Within r2SCAN+rVV10, cadmium hydroxyfluoride in P6_3mc is found to have an energy of the next band above the CBM at the same k-point, relative to the CBM of 2.60 eV, a minimum splitting between the top two valence bands near the VBM of 0.00 eV, a lowest hole effective mass in any crystal direction of 1.99 m0, a m_h* along the heaviest direction of 7.90 m0, a depth of the highest opposite-spin valence state below the valence band maximum of 0.00 eV and a separation ΔE between the top valence band and the next lower band at the hole band edge of 0.00 eV.
Within r2SCAN+rVV10, wurtzite magnesium telluride is found to have an energy of the next band above the CBM at the same k-point, relative to the CBM of 0.41 eV, a minimum splitting between the top two valence bands near the VBM of 0.00 eV, a lowest hole effective mass in any crystal direction of 0.90 m0, a m_h* along the heaviest direction of 1.74 m0, a depth of the highest opposite-spin valence state below the valence band maximum of 0.00 eV and a separation ΔE between the top valence band and the next lower band at the hole band edge of 0.03 eV.
Within DFT-r2SCAN, calcium metasilicate perovskite in I4/mcm is found to have an energy of the next band above the CBM at the same k-point, relative to the CBM of 0.77 eV, a minimum splitting between the top two valence bands near the VBM of 0.00 eV, a lowest hole effective mass in any crystal direction of 0.77 m0, a m_h* along the heaviest direction of 2.12 m0, a depth of the highest opposite-spin valence state below the valence band maximum of 0.00 eV and a separation ΔE between the top valence band and the next lower band at the hole band edge of 0.00 eV.
Within r2SCAN+rVV10, Ti(IO3)4 in P-1 is found to have an energy of the next band above the CBM at the same k-point, relative to the CBM of 0.33 eV, a minimum splitting between the top two valence bands near the VBM of 0.02 eV, a lowest hole effective mass in any crystal direction of 2.10 m0, a m_h* along the heaviest direction of 4.42 m0, a depth of the highest opposite-spin valence state below the valence band maximum of 0.00 eV and a separation ΔE between the top valence band and the next lower band at the hole band edge of 0.30 eV.